Computed values

Mg2HgO3 (C2/m, no. 12) | r2SCAN+D3(BJ) (remark: doubtful: the cell and its end members may not have kept one structure) | energy of mixing from HgO and MgO in the P3221 structure: 211.3 meV/atom